First-principles data

SrTi(PO4)2 [C2/c] | r²SCAN | maximum polar LO phonon wavenumber: 1194 1/cm
Hf3Ni4Bi2Sb2 [I-42m], at T = 300 K | r²SCAN | median heat-carrier MFP: 130 nm | median v_g of heat-carrying phonons: 2.2 km/s | median relaxation time of heat-carrying phonons: 48 ps
Sb2Te [Cmcm] | PBEsol + spin-orbit coupling | resistivity at 300 K with current parallel to a: 23 μΩ·cm | electrical resistivity along the b axis at 300 K: 17 μΩ·cm | c-axis resistivity at 300 K: 26 μΩ·cm
B13N2 [C2/m] | r²SCAN | root-mean-square displacement of B along one axis at 298 K: 0.060 Å | root-mean-square displacement of N along one axis at 298 K: 0.053 Å
PSe [C2/m] | r2SCAN+rVV10 | phonon cut-off frequency ν_max: 471 1/cm | average phonon wavenumber: 210 1/cm | Debye temperature from the mean phonon frequency: 404 K | largest frequency gap in the phonon band structure: 156 1/cm | ZPE: 39.1 meV/atom | c_v at 298 K: 0.404 J g⁻¹ K⁻¹
wurtsalt ZnZrN2 | r²SCAN | spontaneous polarization: 63.2 μC/cm² | upper bound on the polarization switching barrier: 88.7 meV/atom | upper limit on the depth of the polar energy well: 88.7 meV/atom | upper bound on the theoretical polarization switching field: 30.7 MV/cm | energy of the nonpolar reference structure relative to the polar phase: 88.7 meV/atom
SrMgBiF [P4/nmm], at T = 300 K | r2SCAN+rVV10 | lattice thermal conductivity along the a axis within a single 100 nm grain: 2.5 W/(m K) | intragranular κ_lat along the b axis (grain size 100 nm): 2.5 W/(m K) | c-axis lattice thermal conductivity of a single 100 nm grain: 1.3 W/(m K)
Fe2P [P-62m] | r²SCAN | NN Fe–P separation: 2.18 Å